Computed values

| crystal | symmetry | case | method | remark | result | lab value |
|---|---|---|---|---|---|---|
| ZnGa2Se2Te2 | P1 | - | GGA-PBEsol | - | electron band mass 0.12 m₀ | - |
| zinc silicate | I-42m | - | rigid-ion Morse (force field) | - | elastic stiffness c44 52.50 GPa; VRH Poisson's ratio 0.382; longitudinal acoustic velocity (polycrystalline average) 5.928 km/s; transverse wave speed cT in a polycrystalline solid 2.587 km/s; θD from the mean sound velocity 376.6 K | Zn2SiO4 (willemite, R-3): Debye temperature 815 K (298 K, calorimetric, effective value from heat capacity at room temperature) |
| ZnIn2SnN4 | I-4 | - | GGA-PBEsol | - | bulk modulus B0 141 GPa | - |
| Sc2GeSb2Te7 | P-3m1 | - | SCAN+rVV10 | - | atomic volume 30.8 Å³/atom | - |
| L12 Au3Cu | - | -3% uniaxial strain parallel to [111] | LDA (VWN) | doubtful | N(E) within ~0.2 eV of EF 0.298 states/eV per atom; avg. Fermi velocity vF 8.751 10⁵ m/s | - |
| Pd4Ni | C2/m | - | SOGGA | - | atomic volume 13.7 Å³/atom | - |
| Pb2SnS3 | Immm | - | r2SCAN meta-GGA | - | formation energy per atom -0.59 eV/atom | - |
| FrICl2 | R-3m | - | r2SCAN meta-GGA | - | static k value 7.3 | - |
| silver gallium diselenide | P42/m | - | DFT-LDA | - | formation energy per atom -0.26 eV/atom | AgGaSe2 (I-42d): formation enthalpy -239.4 kJ/mol, or -0.6203 eV/atom (298 K, EMF) |
| Sc3InBi2O4 | Amm2 | - | r²SCAN+rVV10 | - | atomic volume 17.5 Å³/atom | - |
| Co2AlSi | Fm-3m | +1.6% (110) biaxial strain, out-of-plane dimension fixed | GGA-PBEsol | - | magnetic moment 0.28 Bohr magnetons per atom | - |
| Mg3BeS4 | R-3m | - | r2SCAN meta-GGA | - | computed bandgap 2.80 eV | - |
| LiSnN | P63mc | - | SevenNet-l3i5 (machine-learned potential) | - | formation energy per atom -0.21 eV/atom | - |
| GaAlBAs3 | C2221 | - | DFT-LDA | - | electron band mass 0.30 m₀ | - |
| CrFe2ScN | P4/mmm | - | r2SCAN meta-GGA | - | atomic volume 12.0 Å³/atom | - |
| Sn4Te3S2Se3 | Cm | - | DFT-LDA | - | atomic volume 26.0 Å³/atom | - |
| Pt3IrSi2 | P-4m2 | - | HSE06 hybrid DFT | - | formation energy per atom -0.90 eV/atom | - |
| Ti3Si4C7 | R3m | under biaxial strain of +1% in the (10-10) plane | GGA-PBEsol | doubtful | static k value 19.4 | - |
| Ba2Cr2OSe2F2 | I4/mmm | - | r2SCAN meta-GGA | not the ground state; without LO-TO splitting | ω_max(Γ) 360 cm^-1 | - |
| Rh3PtGa2 | P2/m | under biaxial strain of +3% in the (001) plane | r2SCAN meta-GGA | - | atomic volume 14.4 Å³/atom | - |
| HfZr3O8 | Pmm2 | - | HSE06 hybrid DFT | - | computed bandgap 6.03 eV | - |
| HfSnSe4 | C2/m | - | r²SCAN+D3(BJ) | - | N(E) within ~0.2 eV of EF 0.157 states/eV per atom | - |
| CaNbB4 | P6/mmm | - | r2SCAN meta-GGA | - | unit-cell edge length a 3.109 Å; cell length c 7.489 Å; crystal density 4.668 g/cm3; mean distance to the closest neighbouring atom 2.062 Å; average bond length from Ca to its 12 closest atoms 2.738 Å | - |
| RuGe | Pm-3m | - | HSE06 hybrid DFT | - | N(E) within ~0.4 eV of EF 0.162 states/eV per atom | - |
| Mg2AsN3 | Cmc21 | - | DD-RSH-CAM | - | computed direct gap Eg,dir 5.040 eV | - |
| In2SnBi2 | C2/m | under biaxial strain of +1% in the (100) plane | rev-vdW-DF2 | doubtful | N(E) within ~0.2 eV of EF 0.491 states/eV per atom; strain energy 0.864 meV per atom | - |
| Cu3AlS4 | I-42m | - | vdW-DF3-opt2 | - | N(E) within ~0.2 eV of EF 0.691 states/eV per atom | - |
| MoWRh6 | P-6m2 | - | PBEsol+DMFT | - | largest paramagnetic-state d-shell local moment at long times 0.093 μ_B; maximum short-time (τ = 0) d-shell moment 1.796 μ_B; effective mass enhancement 1.157 | - |
| La2Sb | P4/nmm | - | r2SCAN meta-GGA | - | N(E) within ~0.2 eV of EF 1.012 states/eV per atom; intraband plasma frequency ωp (isotropic average) 2.711 eV; free-carrier plasma energy in the ab plane 3.021 eV; free-carrier plasma energy in the c direction 1.945 eV; ρ × λ (directional average) 22.01 10⁻¹⁶ Ω m²; basal-plane ρλ 17.81 10⁻¹⁶ Ω m² | - |
| BaZn3Si | R3m | - | HSE06 hybrid DFT | - | atomic volume 23.7 Å³/atom | - |
| InAl4P5 | R3m | pressure: 4.5 GPa | PET-OMAD-S (machine-learned potential) | - | atomic volume 20.3 Å³/atom | - |
| W8AlB3 | P422 | - | HSE06 hybrid DFT | - | bulk modulus B0 327 GPa | - |